scandium niobate (space group C2/m) by DFT (PBEsol) (remark: doubtful) => hole mass (harmonic mean over directions) 5.777 m_e
MgSnBr6 (space group R-3), +1.5% biaxial strain in the (0001) plane by evGW@r2SCAN => theoretical smallest direct gap 3.489 eV
BeCd4STe4 (space group Imm2) by MACE-MPA-0 (machine-learned potential) => volume 31.3 Å³/atom
Y2GaSi (space group Pm) by HSE12s => volume 22.9 Å³/atom
CaMn2NAs (space group Cmcm) by SOGGA => largest spin moment on one atom 2.019 μB
CdHg3SeTe3 (space group R3m) by DFT (PBEsol) => formation energy -0.22 eV/atom
KNa4I5 (space group R-3m) by PET-MAD-S 1.6 (machine-learned potential) => shear modulus (Hill average) 10.01 GPa, Young's modulus (Hill average) 25.06 GPa, elastic constant C11 28.68 GPa, elastic constant C12 9.24 GPa, elastic constant C13 11.86 GPa, elastic constant C33 28.57 GPa
Ti8MgCd3 (space group C2/m) by HSE06 hybrid DFT => highest zone-centre vibration of the computed cell 324.0 cm⁻¹, energy of mixing from Ti2Mg and Ti2Cd in the I4/mmm structure -11.02 meV/atom
SrCaMo2O8 (space group I-4) by DFT (PBEsol) => bulk modulus 76 GPa
zinc-blende AlAs (space group F-43m), +0.75% biaxial strain in the (110) plane by DFT (PBEsol) => energy relative to the unstrained cell 1.141 meV/atom, mean in-plane stress, positive in tension 1.095 GPa
PtPdSe4 (space group P21/c) by HSE06 hybrid DFT => theoretical smallest direct gap 1.515 eV
Al4N3P (space group Cm) by DFT (PBEsol) => bulk modulus 150 GPa